DFT results

r²SCAN gives the V_Ta–Cl complex in Ta₂AlC (#194) (Cl next to 3 Al and 1 Ta, including the vacancy's formation, Cl taken from HCl with release of H2, removed Ta referred to the pure element) (remark: not checked against measurements) a dissolution energy neglecting zero-point vibrations of 4.77 eV and a ZPE-corrected solution energy of 4.76 eV.

r2SCAN+rVV10 on r2SCAN geometries predicts that an interstitial Ag impurity in hydrogenated silicon nitride dielectric (amorphous SiN:H, [H] = 20 at.%) (charge 0, mean over cells' lowest sites) (remark: not checked against measurements; the glass is a bond-switching model; the glass settled further in some cells) has a solution energy relative to bulk Ag of 2.03 eV and an E_sol (ref. free Ag atom) of -1.14 eV.

RPBE on r2SCAN geometries gives the point defect Mn_Ti in TiB₂ (#191) (rich limits set by the pure elements or spontaneous vacancies, ignoring other compounds) (remark: not checked against measurements; may not be converged with the cell's size) a Mn impurity formation energy in the Ti-rich limit, referenced to bulk Mn of 2.89 eV and a Mn impurity formation energy in the B-rich limit, referenced to bulk Mn of -0.22 eV.

RPBE on r2SCAN geometries predicts that the point defect Niᵢ in MoC (#187) (remark: not checked against measurements) has a solution energy of Ni relative to bulk Ni of 5.00 eV.

r²SCAN gives cesium interstitial in amorphous La₂O₃ (charge +1, Fermi level at mid-gap, mean over cells' lowest sites) (remark: not checked against measurements; a learned potential made the glass; the glass settled further in some cells) a solution energy relative to bulk Cs of -0.48 eV and an E_sol (ref. free Cs atom) of -1.15 eV.

RPBE on r2SCAN geometries gives the point defect Y_Cu in CuAl₂ (#140) (remark: not checked against measurements) a solution energy of Y relative to bulk Y and bulk Cu of 2.01 eV.

RPBE on rescaled r2SCAN geometries predicts that interstitial Cl in WSi2 (I4/mmm) (most stable site, Cl next to 2 W and 6 Si, Cl taken from HCl with release of H2) (remark: not checked against measurements) has a dissolution energy neglecting zero-point vibrations of 9.46 eV and a dissolution energy with r2SCAN zero-point correction of 9.49 eV.

r²SCAN predicts that Be on Ta's site in TiTaN2 (I41/amd) (an ordered alloy) (remark: not checked against measurements) has a solution energy of Be relative to bulk Be and bulk Ta of 0.22 eV.

PBEsol on r2SCAN geometries gives cobalt interstitial in amorphous TiSi₂O₆ (charge 0, mean over cells' lowest sites) (remark: not checked against measurements; a learned potential made the glass; charge or spin leaves the guest in some cells; this method may prefer other sites) a solution energy relative to bulk Co of 2.38 eV and an E_sol (ref. free Co atom) of -3.44 eV.

rev-vdW-DF2 on r2SCAN+rVV10 geometries predicts that one Kr atom in amorphous TiSi2O6 (at one cell's lowest site, centred 3.24 Å from the nearest atom of the undisturbed glass, closest contact Kr to O 3.35 Å) (remark: not checked against measurements; a learned potential made the glass; bonds of the glass change) has an incorporation energy E_inc (free-gas reference, negative means bound) of -0.31 eV.

r²SCAN predicts that the point defect Pt_Ti in Ti₂AlC (#194) (remark: not checked against measurements) has a solution energy of Pt relative to bulk Pt and bulk Ti of 1.75 eV.

HSE06 on r2SCAN geometries predicts that palladium interstitial in amorphous HfO₂ (charge 0, mean over cells' lowest sites) (remark: not checked against measurements; a learned potential made the glass; the glass settled further in some cells) has an E_sol (ref. free Pd atom) of -1.54 eV.

PBEsol on rescaled r2SCAN geometries predicts that the point defect Iᵢ in TiSi₂ (#70) (most stable site, I takes a site of Si and pushes that atom out, I next to 5 Ti and 10 Si, host Si displaced off the lattice sites, I taken from I2 gas) (remark: not checked against measurements; the small cell strains the interstitial, raising its energy) has a dissolution energy neglecting zero-point vibrations of 4.46 eV and a dissolution energy with r2SCAN zero-point correction of 4.49 eV.

r2SCAN+rVV10 on r2SCAN geometries gives an extra Ir atom in amorphous SiO2 of low density (charge -1, Fermi level at mid-gap, mean over cells' lowest sites) (remark: not checked against measurements; the glass is a bond-switching model) a solution energy relative to bulk Ir of 5.98 eV and an E_sol (ref. free Ir atom) of -1.59 eV.

r2SCAN+rVV10 predicts that one triplet O2 molecule in amorphous silicon nitride with excess silicon and 13 at.% incorporated H (SiN:H, simulated as Si₅₂N₅₆H₁₆) (at one cell's lowest site, centred 2.57 Å from the nearest atom of the undisturbed glass, closest contact O to H 2.53 Å) (remark: not checked against measurements; the glass is a bond-switching model; the search can miss sites where the gas takes an electron or reacts) has an incorporation energy E_inc (free-gas reference, negative means bound) of -0.29 eV and a zero-point energy (ZPE) contribution to the energy of solution of 0.03 eV.

optB86b-vdW on r2SCAN geometries predicts that the point defect Rh_Ti in Ti₅Si₃ (#193) (the lowest of the inequivalent sites) (remark: not checked against measurements) has a solution energy of Rh relative to bulk Rh and bulk Ti of 0.06 eV.

RPBE on r2SCAN geometries predicts that the point defect Fe_C in Mo₂C (#60) (remark: not checked against measurements) has a dissolution energy of Fe with bulk Fe and diamond as reference states of 3.94 eV.

PBEsol on rescaled r2SCAN geometries gives the point defect Clᵢ in TiC (#225) (most stable site, Cl taken from HCl with release of H2) (remark: not checked against measurements; the lowest interstitial has a host atom off its site, which may take a high barrier to reach) a dissolution energy neglecting zero-point vibrations of 4.26 eV and a dissolution energy with r2SCAN zero-point correction of 4.28 eV.

optB86b-vdW on r2SCAN geometries predicts that the point defect Ru_Ni in Ni₃Si (#221) (remark: not checked against measurements) has a solution energy of Ru relative to bulk Ru and bulk Ni of 0.91 eV.

PBE0-D3(BJ) on r2SCAN+rVV10 geometries gives one Ne atom in Zr₂Al₂O₇ (amorphous) (at one cell's lowest site, centred 2.55 Å from the nearest atom of the undisturbed glass, closest contact Ne to O 2.59 Å) (remark: not checked against measurements; a learned potential made the glass) an incorporation energy E_inc (free-gas reference, negative means bound) of 0.28 eV.

RPBE on r2SCAN geometries predicts that the point defect Os_Ni in NiAl (#221) (remark: not checked against measurements) has a solution energy of Os relative to bulk Os and bulk Ni of 0.56 eV.

HSE06 on r2SCAN geometries gives rhodium interstitial in amorphous Ta₂O₅ (charge -1, Fermi level at mid-gap, mean over cells' lowest sites) (remark: not checked against measurements; a learned potential made the glass) an E_sol (ref. free Rh atom) of -1.11 eV.

RPBE on r2SCAN geometries predicts that the point defect Ga_Nb in NbB₂ (#191) (remark: not checked against measurements) has a solution energy of Ga relative to bulk Ga and bulk Nb of 4.24 eV.

optB86b-vdW on r2SCAN geometries predicts that interstitial Zn in Ti (P63/mmc) (remark: not checked against measurements; it pushes an atom of Ti off its site) has a solution energy of Zn relative to bulk Zn of 1.92 eV.